Calculated properties

Calculations on L10 NiPd in P4/mmm with PBE yield a cell volume per atom of 13.3 Å³/atom.